Calculated properties

Q: What does HSE give for CrVO4-type O4PTi?
A: The computed band gap is 3.2 eV.

Task: estimate the HSE result for La5Ti2O12 [C2/m].
Answer: computed band gap 0.0 eV